- low-density a-InGaZnO$_4$ model with ρ = 5.24 g·cm⁻³, Ga atom (neighbours O at 1.84, 1.84, 1.90 and 1.92 Å; nearest metal Zn at 3.02 Å; 4.48 Å from the defect) at an O vacancy (charge +1; the missing O was bonded to 1 In and 3 Zn; nearest metals In at 1.9 Å, Zn at 2.3 Å, Zn at 2.3 Å, Zn at 2.5 Å and Ga at 3.8 Å): HSE06 on r2SCAN geometries (remark: a learned potential made the glass; this form is never the stable one in HSE06) spin-up minus spin-down s-electron count in the atomic PAW sphere 0.005 electrons, p-projected spin density integrated over the atomic PAW sphere 0.005 electrons, d spin density integrated over the atom's PAW sphere 0.000 electrons
- CO$_2$ on Si(100)(2×1) with a single OH and a single H on each dimer, the OH groups aligned on one side of the row, molecular adsorption, coverage 0.85 nm⁻²: RPBE-D3//r2SCAN+rVV10 (remark: not checked against measurements; at best metastable, as a reacted form is lower in r2SCAN+rVV10) adsorption energy E$_{ads}$ (negative = exothermic) -0.23 eV
- glassy Ga$_2$O$_3$, Ga atom (bonded to 4 O at 1.80 to 1.88 Å), non-defective cell, melt-quench realization 3: r2SCAN (remark: such values missed their lab check; a learned potential made the glass) ⁷¹Ga quadrupole coupling C_Q (eQV_zz/h) -18.9 MHz, quadrupole asymmetry parameter η 0.64
- 4H-silicon carbide [P6$_3$mc], N–vacancy defect pair (N$_{C}$–V$_{Si}$), 4H polytype, charge -2, spin 1/2, on the hexagonal site of C and the quasi-cubic site of Si, about C1 symmetry, nucleus: C with 4 Si at 1.88 to 1.90 Å, 2.92 Å from the atom with the most spin: r2SCAN on HSE06 geometries local spin population from Voronoi analysis 0.038 electrons
- hydrolytic cleavage of the gallium–phosphorus bond of the GaP model compound Ga(OH)$_2$(H$_2$O)-PH$_2$ by H2O in an aqueous medium, hydrolysis pathway, in pure water, 4 extra water molecules treated explicitly: PBE0-D3(BJ)/SMD//B3LYP-D4 (remark: this method missed its lab check; the change with temperature is unreliable; the metal has fewer neighbors than in many solids, so may react far more easily than its film; the metal may hold too few waters; ωB97M-V's barriers on metals are below measured ones) log₁₀(k$_{TST}$/s⁻¹) per bond (pure H₂O, 80 °C) 3.4, log₁₀(k$_{TST}$/s⁻¹) per bond (pure H₂O, 160 °C) 4.3
- polar orthorhombic (Pca21) ZrO2 with Gd on 6.25% of the cation sites, Ti on 3.12% of the cation sites and compensating vacancies on 1.56% of the O sites, stress-free, one quasi-random Zr29Gd2TiO63 cell, lowest unconstrained path found for polarization reversal in 32 formula units: r2SCAN+rVV10 (remark: 4f levels left out) transition-state cell volume normalised by the number of cation sites 34.27 Å^3, theoretical band gap E$_g$ (at the transition state) 3.32 eV
- non-crystalline TiO$_2$ with 4.1 surface OH groups per square nanometer, reaction [C4H9S]* + MoO2Cl2 → Cl* + [C4H9S]MoO2Cl at a full inhibitor layer of butanethiol (bound by BuSH + OH* → C4H9S* + H2O; 2.7 per nm²), less one molecule per cell,, supercell area 1.46 nm², p$_{gas}$ = 10 Pa: transition-state theory on HSE06-D3(BJ)//r2SCAN+rVV10 (remark: not checked against measurements; no saddle was found; one patch of a glass that a learned potential made; the adsorbed product is only the whole precursor, with a bridging ligand; the products lie above the transition state; with estimated vibrations) log10 of the site-normalized net reaction rate in s⁻¹ at 250 °C, with competing channels neglected 4.1, log10 of the site-normalized net reaction rate in s⁻¹ at 400 °C, with competing channels neglected 4.1, log10 of the site-normalized net reaction rate in s⁻¹ at 550 °C, with competing channels neglected 4.1
- diamond-cubic germanium, interstitial Ge (Ge$_{i}$), using measured cell parameters, net charge 0: r2SCAN average Bader charge of 2 Ge atoms 1.3 Å from the defect center 0.00 e, average Bader charge of 2 Ge atoms 2.4 Å from the defect center -0.06 e, average Bader charge of 2 Ge atoms 2.9 Å from the defect center -0.06 e, average Bader charge of 4 Ge atoms 3.7 Å from the defect center 0.04 e, average Bader charge of 2 Ge atoms 4.2 Å from the defect center -0.01 e, average Bader charge of 4 Ge atoms 4.6 Å from the defect center 0.01 e